Relaxed structures from a DFT study of tricarbonyl(2,3-dimethylbutadiene)ruthenium adsorbed on TiN(111), with a full layer of O in the places of the next N, and H on one O in three

They can include metastable forms and reference structures, such as a clean host or a free molecule. Learned potentials proposed many of the starting structures, and made any amorphous part.

A slab (C9H14N36O27RuTi48), relaxed in r2SCAN+rVV10 with the first 48 atoms held:
135
Lattice="10.3475 0 0 -5.1737 8.9612 0 0 0 31" pbc="T T F"
O 1.725 0 5
O 6.898 0 5
O -0.862 1.494 5
O 4.311 1.494 5
O 1.725 2.987 5
O 6.898 2.987 5
O -0.862 4.481 5
O 4.311 4.481 5
O -3.449 5.974 5
O 1.725 5.974 5
O -0.862 7.468 5
O 4.311 7.468 5
Ti 3.449 0 5.95
Ti 8.623 0 5.95
Ti 0.862 1.494 5.95
Ti 6.036 1.494 5.95
Ti -1.725 2.987 5.95
Ti 3.449 2.987 5.95
Ti 0.862 4.481 5.95
Ti 6.036 4.481 5.95
Ti -1.725 5.974 5.95
Ti 3.449 5.974 5.95
Ti -4.311 7.468 5.95
Ti 0.862 7.468 5.95
N 0 0 7.17
N 5.174 0 7.17
N 2.587 1.494 7.17
N 7.761 1.494 7.17
N 0 2.987 7.17
N 5.174 2.987 7.17
N -2.587 4.481 7.17
N 2.587 4.481 7.17
N 0 5.974 7.17
N 5.174 5.974 7.17
N -2.587 7.468 7.17
N 2.587 7.468 7.17
Ti 1.725 0 8.389
Ti 6.898 0 8.389
Ti -0.862 1.494 8.389
Ti 4.311 1.494 8.389
Ti 1.725 2.987 8.389
Ti 6.898 2.987 8.389
Ti -0.862 4.481 8.389
Ti 4.311 4.481 8.389
Ti -3.449 5.974 8.389
Ti 1.725 5.974 8.389
Ti -0.862 7.468 8.389
Ti 4.311 7.468 8.389
N 0.861 1.497 9.617
N 6.034 1.498 9.616
N -1.72 2.988 9.615
N 3.453 2.987 9.616
N 0.86 4.477 9.613
N 6.033 4.476 9.613
N -1.727 5.979 9.616
N 3.448 5.977 9.617
N -4.307 7.468 9.616
N 0.867 7.469 9.616
N -1.727 8.958 9.614
N 3.448 8.957 9.613
Ti 5.173 0 10.838
Ti 2.585 1.493 10.842
Ti 7.761 1.493 10.836
Ti 2.585 4.478 10.84
Ti 7.76 4.48 10.836
Ti 0 5.974 10.835
Ti 5.174 5.973 10.839
Ti 5.174 8.959 10.839
Ti 0.001 2.989 10.856
Ti 5.173 2.989 10.858
Ti -2.585 7.47 10.858
Ti 2.588 7.47 10.854
N -0.858 1.501 12.065
N 4.314 1.502 12.07
N 1.712 2.987 12.072
N 6.884 2.987 12.066
N -0.856 4.47 12.065
N 4.318 4.469 12.071
N -3.446 5.982 12.069
N 1.729 5.982 12.067
N -0.875 7.469 12.068
N 4.3 7.467 12.07
N 1.731 8.948 12.068
N -3.444 8.951 12.073
Ti 6.075 1.425 13.247
Ti 8.543 2.988 13.244
Ti -1.687 5.906 13.243
Ti 3.492 5.905 13.248
Ti 3.488 0.071 13.263
Ti 8.661 0.072 13.253
Ti 0.899 1.43 13.251
Ti 3.371 2.988 13.255
Ti 0.901 4.549 13.257
Ti 6.078 4.549 13.261
Ti 0.779 7.466 13.25
Ti 5.957 7.468 13.257
O 2.58 1.492 14.282
O 7.764 1.49 14.267
O 2.585 4.481 14.269
O 7.761 4.476 14.276
O 0.002 5.968 14.268
O 5.173 5.97 14.274
O 0 8.957 14.27
O 5.167 8.955 14.268
O -0.019 2.994 14.394
O 5.173 2.981 14.377
O -2.585 7.464 14.377
O 2.583 7.465 14.383
H 5.254 2.932 15.337
H -2.506 7.399 15.337
H 2.571 7.467 15.346
H -0.126 3.05 15.354
H 1.87 2.931 16.344
H 0.807 1.209 16.366
O -1.47 6.364 16.849
O 6.621 2.519 16.866
H 9.714 0.445 17.03
H 1.861 4.585 16.951
C 1.924 3.537 17.245
C 0.328 0.892 17.288
C 7.583 2.936 17.333
C -1.359 5.322 17.318
H 0.948 0.098 17.72
H 2.919 3.382 17.677
C 0.162 1.979 18.304
C 0.896 3.2 18.282
Ru -1.302 3.689 18.312
H 1.03 5.126 19.226
H 8.89 0.978 19.3
C 0.591 4.14 19.329
C -0.792 1.832 19.37
C -2.356 4.331 19.756
H -0.51 2.085 20.385
H 0.519 3.799 20.355
O 7.401 4.692 20.668
